ordered Cd0.8Zn0.2S (I-4, #82), temperature: 300; Boltzmann equation in PET-MAD, on a structure that the potential relaxed and DFT didn't; share of the lattice thermal conductivity that is tunnelling between modes at 300 K by the Boltzmann equation in a learned potential: 1.45 %; share of the heat-carrying phonons' scattering that is by four-phonon collisions at 300 K by the Boltzmann equation in a learned potential: 24.1 %; free path beyond which half of the heat is carried at 300 K by the Boltzmann equation in a learned potential: 169.3 nm; lattice thermal conductivity along a at 300 K by the Boltzmann equation in a learned potential: 7.98 W/(m K); lattice thermal conductivity along b at 300 K by the Boltzmann equation in a learned potential: 7.98 W/(m K); lattice thermal conductivity along c at 300 K by the Boltzmann equation in a learned potential: 7.57 W/(m K)
MgSn2O3 (Cmcm), temperature: 300; Boltzmann equation in PET-MAD, on a structure that the potential relaxed and DFT didn't; share of the lattice thermal conductivity that is tunnelling between modes at 300 K by the Boltzmann equation in a learned potential: 2.87 %; share of the heat-carrying phonons' scattering that is by four-phonon collisions at 300 K by the Boltzmann equation in a learned potential: 4.6 %; free path beyond which half of the heat is carried at 300 K by the Boltzmann equation in a learned potential: 36.7 nm; lattice thermal conductivity along a at 300 K by the Boltzmann equation in a learned potential: 2.51 W/(m K); lattice thermal conductivity along b at 300 K by the Boltzmann equation in a learned potential: 6.52 W/(m K); lattice thermal conductivity along c at 300 K by the Boltzmann equation in a learned potential: 10.92 W/(m K)
ordered CdGe0.5Si0.5P2 (I-4, #82), temperature: 300; Boltzmann equation in PET-MAD, on a structure that the potential relaxed and DFT didn't; share of the lattice thermal conductivity that is tunnelling between modes at 300 K by the Boltzmann equation in a learned potential: 1.00 %; share of the heat-carrying phonons' scattering that is by four-phonon collisions at 300 K by the Boltzmann equation in a learned potential: 7.0 %; free path beyond which half of the heat is carried at 300 K by the Boltzmann equation in a learned potential: 367.3 nm; lattice thermal conductivity along a at 300 K by the Boltzmann equation in a learned potential: 11.27 W/(m K); lattice thermal conductivity along b at 300 K by the Boltzmann equation in a learned potential: 11.27 W/(m K); lattice thermal conductivity along c at 300 K by the Boltzmann equation in a learned potential: 11.31 W/(m K)
AgAlTe2 (I-42d), temperature: 300; Boltzmann equation in PET-MAD, on a structure that the potential relaxed and DFT didn't; share of the lattice thermal conductivity that is tunnelling between modes at 300 K by the Boltzmann equation in a learned potential: 3.26 %; share of the heat-carrying phonons' scattering that is by four-phonon collisions at 300 K by the Boltzmann equation in a learned potential: 21.3 %; free path beyond which half of the heat is carried at 300 K by the Boltzmann equation in a learned potential: 89.5 nm; lattice thermal conductivity along a at 300 K by the Boltzmann equation in a learned potential: 2.47 W/(m K); lattice thermal conductivity along b at 300 K by the Boltzmann equation in a learned potential: 2.47 W/(m K); lattice thermal conductivity along c at 300 K by the Boltzmann equation in a learned potential: 2.26 W/(m K)